Calculated properties

a-Al₂O₃ was studied in r2SCAN on r2SCAN+rVV10 cells (remark: a learned potential made the glass), where its calculated E_g (tail states included) equals 4.46 eV. An ordered monolayer of the carboxylic acid C13H10O2 (R-COOH → RCOO* + H*, R = biphenyl-4-yl, H* on a surface anion) on clean AlN(101̄0) surface (1-molecule cell, 3.24 molecules/nm²) was studied in BEEF-vdW on rev-vdW-DF2 geometries (remark: not checked against measurements), where its energy of reaction per attached molecule starting from the unfunctionalised substrate and the gas (negative if downhill) equals -4.90 eV. Within r2SCAN ΔSCF on r2SCAN+rVV10 geometries, a Si atom (bonded to 2 N and 2 C) of intact adsorbed SiMe2(NMe2)2 on p(2×2) asymmetric-dimer phase of clean Si₀.₅Ge₀.₅(100) (0.82 nm⁻² coverage) (remark: its lab check passed, but had no case like this; one random arrangement of the alloy; at best metastable, as a reacted form is lower) is found to have a binding energy E_b of the silicon 2p3/2 level with respect to the vacuum level of the surface without adsorbates (calibrated to one measured line) of 106.79 eV, a Si 2p3/2 binding energy shift relative to the substrate peak of 2.58 eV, an initial-state contribution to the substrate-referenced silicon 2p3/2 binding-energy shift of 0.92 eV and a Si 2p3/2 XPS shift due to final-state effects, measured from the substrate's own peak of 1.66 eV. Zn on Pt's site at the 1/2⟨110⟩ edge dislocation in Pt in Fm-3m (Burgers vector 1/2⟨110⟩, line along ⟨112⟩, glide plane (111), one defect per 9.6 Å of line) was studied in r2SCAN on PBEsol geometries (remark: this method missed its lab check in other metals), where its segregation energy to the dislocation, sign chosen so that positive means attraction equals 0.02 eV. Within r2SCAN+rVV10 on rescaled r2SCAN geometries, helium at an interstitial site (Heᵢ) in tetragonal Ti₂N in P4₂/mnm (lowest-energy site, relative to He gas) (remark: not checked against measurements) is found to have a dissolution energy neglecting zero-point vibrations of 3.10 eV and a solution energy E_sol with r²SCAN ZPE of 3.18 eV. Within r2SCAN+rVV10, the reaction 1/2 O2(g) → O(surface) on 22.4 O/nm² adsorbed on the initially bare 4H-SiC (112̄0) surface (cell area 1.07 nm²) (remark: this method missed its lab check on metals; a lower structure may exist; a rebuilt layer, which a real surface needn't reach) is found to have a mean ΔE_rxn from zero up to this coverage of -3.64 eV and an average reaction energy from 14.9 per nm² to this coverage of -2.96 eV. the Mo/o-Hf₀.₅Zr₀.₅O₂/Mo stack in short circuit ((001)-oriented Pca2_1 film, (110)-oriented metal) (8 cation planes thick, ordered alloy, bcc Mo strained to fit the film, abrupt single-domain model, polarization counted from cubic fluorite, with Nb in place of all the outermost cations and 1/2 O added for each outermost cation at its top interface, at the bottom electrode) was studied in PBEsol on r2SCAN+rVV10 geometries (remark: the same calculation in r2SCAN+rVV10 missed its lab check; includes any change in the interface's bonding), where its electron barrier with polarization pointing away from the electrode minus that with it pointing toward the electrode equals 0.09 eV. Within r2SCAN ΔSCF on r2SCAN+rVV10 geometries, an F atom (bonded to Si of the surface; one of 3 alike) of reacted NF3 (split into N (on N) and 3 × F (on Si)) on beta-Si₃N₄ (0001) (clean surface) (0.67 nm⁻² coverage) (remark: its lab check passed, but had no case like this; the surface is metastable, as it has a lower form; other products may be lower) is found to have a binding energy E_b of the fluorine 1s level with respect to the vacuum level of the surface without adsorbates (calibrated to one measured line) of 691.51 eV. gaseous SOCl (name: chlorooxosulfur) was studied in binary-encounter-Bethe (BEB) theory on G0W0 levels//ωB97X-D3(BJ) (remark: not checked against measurements), where its incident electron energy at maximum ionization cross section equals 77 eV. A C atom (in C8H21N2Si; bonded to 3 H and C; one of 6 alike) of reacted SiH2(NHtBu)2 (split into C8H21N2Si (on Si) and H (on Si)) on bare (100)-oriented silicon surface with asymmetric dimers in a primitive (2×2) pattern (0.42 nm⁻² coverage) was studied in PBEsol ΔSCF on r2SCAN+rVV10 geometries (remark: not checked against measurements; other products may be lower), where its core-level C 1s binding-energy shift (relative to C bonded to 3 H and C in gaseous SiH2(NHtBu)2) equals -0.29 eV. Within HISS, interstitial oxygen in amorphous indium gallium zinc oxide (In:Ga:Zn = 1:1:4) (site adopting a peroxide structure at charge 0, where one O sits 2.00 Å from Zn and 2.20 Å from In, and the other 1.97 and 1.99 Å from two Zn, electron chemical potential at the CBM, energies relative to ½O₂) (remark: a learned potential made the glass; not checked against measurements, and a related check on crystals missed; one site in one model) is found to have an energy required to form the defect in charge state 0 of 0.38 eV. Within PW6B95-D3(BJ)//ωB97X-D3(BJ), the reaction of Hf(NH₂)Cl₃ with NH₃ to form Hf(NH₂)₂Cl₂ and HCl in the gas phase (remark: the same calculation in ωB97M-V missed its lab check on transition metals' reaction enthalpies) is found to have a heat of reaction ΔH at 298 K of 86.5 kJ mol⁻¹. Within rev-vdW-DF2, Ir-substituted tetragonal MoSi₂(112) (Si-terminated, one Si → Ir, site depth 4.4 Å) is found to have a Δz of Ir from the topmost clean-surface atoms (positive outward) of -4.12 Å, a displacement Δr of Ir from its nominal lattice site of 0.27 Å, a d_min(Ir–Si) of 2.53 Å, a d_min(Ir–Mo) of 2.55 Å, an atoms-in-molecules (AIM) charge of iridium of -0.99 e and a largest host-lattice atomic displacement u_max of 0.16 Å. An O atom (bonded to 1 Si at 1.58 Å and 1 Al at 1.77 Å with an angle of 148°; 3.0 Å from the defect's centre; 0.2 Å into the amorphous Al2O3 from the interface) at a Si dangling bond (backed by two Si and one O) with P in place of the Si (charge -2; 0.5 Å into the Si from the interface) in a stack of Al₂O₃ on (001) silicon was studied in PBEsol ΔSCF on HSE06 geometries (remark: atoms' shifts narrowly missed their lab check; one small model of the interface; includes a wider rearrangement of the stack; the defect has rebonded away from its first site), where its core-level shift (CLS) of O 1s from its mean binding energy inside the pristine (defect-free) amorphous Al₂O₃ equals -2.27 eV, its O 1s binding energy shift due to initial-state effects, relative to the line averaged over the interior of the amorphous Al₂O₃ before the defect is introduced equals -1.47 eV and its final-state relaxation component of the oxygen 1s photoemission shift from the average line inside the amorphous Al₂O₃ before the defect is introduced equals -0.80 eV. Within r2SCAN on r2SCAN+rVV10 geometries, a surface Hf atom (bonded to 5 O and F, and to C of the adsorbate; 3.3 Å below the adsorbate-free surface's top heavy atom) beside intact adsorbed InMe3 on amorphous HfO₂ with a surface fluorine density of 6.7 nm⁻² (0.84 nm⁻² coverage) (remark: one small patch, and a learned potential made the glass; the surface is metastable, as it has a lower form) is found to have a ground-state QTAIM charge of Hf of 2.62 e and a QTAIM charge of Hf in the presence of the core hole, including the hole's charge of 2.72 e. Within DD-RSH-CAM, a substitutional boron impurity at the sulfur site (BS) in cubic ordered ZnSe₀.₂₅S₀.₇₅ in P4̄3m (alloy with ordered site occupancies) (remark: this charge state isn't settled) is found to have a nearest-neighbour distance d_NN of B (neighbour: Zn), charge -1 of 2.11 Å, a distance of the B atom from the lattice site, charge -1 of 0.00 Å, a nearest-neighbour distance d_NN of B (neighbour: Zn), charge -2 of 2.04 Å and a distance of the B atom from the lattice site, charge -2 of 0.00 Å.